Computed values

Be on Ga's site next to Si on Ga's site in zinc-blende GaAs (F-43m) (charge 0) was studied in DFT (r2SCAN) (remark: such values missed their lab check, which had only other elements; one k-point can split like atoms by about 0.3 eV), where its initial-state chemical shift of the Ga 2p binding energy with respect to the defect-free host, averaged over 4 atoms located 3.4 Å from the center of the defect equals 0.04 eV, its initial-state chemical shift of the Ga 2p binding energy with respect to the defect-free host, averaged over 2 atoms located 5.2 Å from the center of the defect equals -0.10 eV, its initial-state shift in Ga 2p core-electron binding energy (ΔCEBE) from its perfect-crystal value, for a single atom 5.3 Å from the defect center equals 0.14 eV, its initial-state shift in Ga 2p core-electron binding energy (ΔCEBE) from its perfect-crystal value, for a single atom 5.9 Å from the defect center equals -0.07 eV and its initial-state shift in Ga 2p core-electron binding energy (ΔCEBE) from its perfect-crystal value, for a single atom 6.0 Å from the defect center equals 0.16 eV. Within DFT (r2SCAN), a complex of an aluminum-on-gallium substitution and a tin-on-gallium substitution in monoclinic Ga2O3 (net charge +1, at the Ga lattice position having 6 O atoms 1.94 to 2.07 Å away) (remark: such values missed their lab check, which had only other elements) is found to have an initial-state shift in Ga 2p core-electron binding energy (ΔCEBE) from its perfect-crystal value, for a single atom 2.7 Å from the defect center of 0.48 eV, an initial-state shift in Ga 2p core-electron binding energy (ΔCEBE) from its perfect-crystal value, for a single atom 4.0 Å from the defect center of 0.28 eV, an initial-state shift in Ga 2p core-electron binding energy (ΔCEBE) from its perfect-crystal value, for a single atom 4.2 Å from the defect center of 0.46 eV, an initial-state shift in Ga 2p core-electron binding energy (ΔCEBE) from its perfect-crystal value, for a single atom 4.5 Å from the defect center of 0.26 eV and an initial-state shift in Ga 2p core-electron binding energy (ΔCEBE) from its perfect-crystal value, for a single atom 4.7 Å from the defect center of 0.45 eV.